Computed values

orthorhombic Al3Au2NiZrSc2 (Amm2) | r²SCAN | elastic tensor component C11 143 GPa | elastic tensor component C12 113 GPa | elastic tensor component C13 114 GPa | elastic tensor component C22 188 GPa | elastic tensor component C23 82.1 GPa | elastic tensor component C33 181 GPa
Hf2RhPt5 (Pbam) | r²SCAN | volume-normalized absorption cross section of a small nanosphere in water (400–700 nm) 7.2 μm²/μm³ | volume-normalized absorption cross section of a small nanosphere in water (700–1350 nm) 2.8 μm²/μm³
tetragonal Cd2GeS4 (I-42m) | r2SCAN+rVV10 | energy separation between the two highest valence bands 0.47 eV
orthorhombic FeMnTi (Imma) | r²SCAN | ⟨q_Bader⟩(Ti) 1.24 e | ⟨q_Bader⟩(Mn) -0.47 e | ⟨q_Bader⟩(Fe) -0.77 e
monoclinic BaIn2P4O14 (C2/c) | r²SCAN | mean Ba Bader volume 24.9 Å^3 | mean In Bader volume 11.3 Å^3 | mean P Bader volume 2.8 Å^3 | mean O Bader volume 15.9 Å^3
Zr6NiZn2 (P-62m) | r²SCAN | net magnetization 0.14 μB/atom
monoclinic Pt5PdSc4 (C2/m) | r²SCAN | nearest-neighbour Sc–Pt distance 2.69 Å | nearest-neighbour Pd–Pt distance 2.70 Å
tetragonal Zn2ZrSi (P4/mmm) | r²SCAN | mean Zr Bader volume 14.1 Å^3 | mean Zn Bader volume 14.8 Å^3 | mean Si Bader volume 19.3 Å^3